Calculated properties

With r2SCAN molecular dynamics, we obtain for a recoiling N atom in GaN in P63mc (wurtzite structure, bonded to 4 Ga, 192-atom cell at 0 K, kicked along [0.19 0.81 -1 0.17], 14° from pointing at a bonded neighbour, on a line that passes 0.5 Å from the Ga atom 1.9 Å ahead, one trajectory after a recoil of 20.6 eV) a kinetic energy of the primary knock-on atom at 26.71 fs of 2.82 eV, a kinetic energy of the primary knock-on atom at 39.01 fs of 1.87 eV, a kinetic energy of the primary knock-on atom at 57.66 fs of 0.53 eV, a kinetic energy of the primary knock-on atom at 88.88 fs of 0.42 eV, a kinetic energy of the primary knock-on atom at 130.99 fs of 0.54 eV and a kinetic energy of the primary knock-on atom at 197 fs of 0.07 eV.
With r2SCAN, we obtain for the recoil ejection of SiBr from the surface of H/Si(111) (initially one H atop each surface Si) with 7.8 × 10¹⁴ cm⁻² of the H replaced by Br (1.15 nm² cell, 0 K, initial velocity along the outward normal given to the whole SiBr unit, which is anchored by 3 Si-Si bonds and whose Si sits 2.23 Å below the top atom) (remark: on a coarse k-mesh that may miss the band edges) a computed Eg (slab, before recoil) of 1.32 eV.
Calculations on the reaction Ti-O + NH3 → Ti-NH2 + H-O of one molecule with one Ti-O bond in TiSi2O6 in non-crystalline form (once the molecule has reacted with one 1.82 Å bond between the attacked Ti (bonded to 4 O) and the leaving O (bonded to 2 Ti, bond angle 131°), selected for its low transition state) with r2SCAN+rVV10 (remark: a learned potential made the glass; other bonds change too) yield a Bader effective charge of the Ti being attacked of 2.26 e, a net Bader charge on the departing O of -1.20 e, a QTAIM charge of the molecule's N atom of -1.38 e and a Bader charge on the transferred H atom of 0.62 e.
With rev-vdW-DF2, we obtain for the reaction Al(CH3)Cl* → AlCl* + CH3* on Al/Cu-terminated η2-CuAl(001) (axes b < c < a) a breaking Al-C bond distance at the TS of 3.05 Å, an absolute value of the transition-state imaginary frequency, frozen slab of 19 1/cm, a q_ads(TS), net Bader charge of -0.88 e and a ZPE correction to the forward barrier of -0.02 eV.
With HSE06 on r2SCAN+rVV10 geometries, we obtain for monolayer H-WTe2 on a polar monolayer of CuInP2S6 (√3×√3 on 1×1 cells, rotated by 30°, the polar layer strained to fit, the polar layer's dipole away from H-WTe2, which lies on its side without the Cu) (remark: not checked against measurements) a valence band offset (H-WTe2's edge minus the polar layer's) of 2.064 eV, a valence band edge of H-WTe2 relative to the vacuum below the polar layer of -4.550 eV, a conduction band offset (H-WTe2's edge minus the polar layer's) of 0.733 eV and a conduction band edge of H-WTe2 relative to the vacuum below the polar layer of -3.052 eV.
With PBEsol on r2SCAN geometries, we obtain for dissolved Li in Ti in P63/mmc (remark: the same calculation in r2SCAN missed its lab check on differences between solutes; this route is in doubt) an equilibrium activation enthalpy of vacancy-assisted diffusion, with its most stable site as the zero of energy of 2.60 eV.
Calculations on the carbon–carbon complex (CO–CO) in HfO2 (hafnium oxide) in Pca21, No. 29 (-1 charge state, spin-1/2, at O sites with 4 and 4 Hf neighbors at average distances of 2.18 and 2.18 Å respectively, near-C1 symmetry) with DD-PBE0 on HSE06 geometries (remark: the electron may be partly the host's own) yield a total spin population on the C atoms of 0.61 electrons, a total spin population on the Hf atoms of 0.26 electrons and a total spin population on the O atoms of 0.13 electrons.
With r2SCAN with half a core hole, we obtain for an O atom (neighbours Ga at 1.97 Å (which has 5 O), Zn at 1.97 Å (4 O), Zn at 1.99 Å (4 O), Zn at 2.08 Å (5 O)) in amorphous ternary oxide containing gallium and zinc in a mole ratio of 1 to 2 (pristine, quenched model 3, 1 eV broadening, energies calibrated against the measured ZnO peak) (remark: not checked against measurements; a learned potential made the glass) a maximum cross-section σ_max of the 1st of 4 O K-edge absorption peaks of 1.34 Mb, an O K-edge XAS peak cross-section (peak 2 of 4) of 1.20 Mb, an O K-edge absorption cross section at the 3rd of 4 peaks of 0.53 Mb and a σ_abs at the 4th of 4 O K-edge maxima of 0.52 Mb.
Calculations on a substrate-free ZrO2 film with a thickness of 8 cation layers, cut parallel to the (011) plane of the polar Pca21 crystal (polar axis: c, positive face: 1 × (O → N) per cell, negative face: 1 × (O → F) per cell, cell area: 38 Å²) with r2SCAN+rVV10 (remark: not checked against measurements) yield a vacuum level difference between the polar faces (positive minus negative) of -0.20 eV.
With ωB97M-V//ωB97X-D3(BJ), we obtain for gaseous Cr(C6H6)⁻ (sextet, in loosely held pieces, anion of: (benzene)chromium) (remark: the quartet is spin-contaminated, so the true gap may differ much) an E_elec(S = 3/2) − E_elec(S = 5/2) of 0.69 eV.
Calculations on the elementary step Mo(CO)5* + * → Mo(CO)4* + CO* on Si-terminated Mo5Si3(110) with RPBE//rev-vdW-DF2 (remark: a ligand is bound by another atom than usual) yield an activation energy (Ea) relative to the adsorbed reactant state of 0.50 eV.
Calculations on Ag on Zn's site next to interstitial H in zinc-blende ZnS in F-43m (in its lowest form at each charge) with DD-r2SCAN (remark: the pair may not be bound; not checked against measurements) yield a transition level (0/2−) above Ev of 3.23 eV, a pressure dependence of the (0/-2) level above EV, d(ET − EV)/dP of -8 meV/GPa and a linear pressure coefficient of E_CBM − ε(0/-2) of 70 meV/GPa.
With r2SCAN+rVV10, we obtain for F on As's site in Al2SbAs in P-4m2 (an ordered alloy) a Q_Bader(F), q = +2 of -0.97 e and a Q_Bader(F), q = 0 of -1.01 e.
With r2SCAN, we obtain for the magnesium–hafnium complex (MgGa–HfGa) in β-Ga2O3 in C2/m, No. 12 (q = 0, 6-fold coordinated Ga site, host Ga–O bond lengths 1.94–2.07 Å) a QTAIM charge of a single Ga atom 4.7 Å away from the defect centre of 2.00 e.
With PBEsol ΔSCF on r2SCAN+rVV10 geometries, we obtain for an O atom (in C5H13O2Si; bonded to C and Si, and to W of the surface; one of 2 alike) of reacted Si(nPr)(OMe)3 (split into C5H13O2Si (on W) and CH3O (on W)) on bare W(110) (coverage 0.67 per nm²) (remark: its lab check passed, but had no case like this; other products may be lower) a BE(O 1s) relative to the Fermi edge with single-line experimental calibration of 532.56 eV.
Calculations on the second transition state in the aqueous cleavage of the Ti-O bond of Ti(OH)3-OTi(OH)3 (a cluster model of TiO2) by two HF (3 further explicit waters, etchant at 1 mol/L, its parts already together, a path on which the metal first binds the new group; at this point: Ti-F forms) with B3LYP-D4/C-PCM yield a Ti–O(leaving group) distance of 1.888 Å, an imaginary frequency (absolute value) of 99 1/cm, an internuclear distance of the nascent Ti–F bond of 2.779 Å and an angle of the bond being formed to the leaving-group bond of 77 degrees.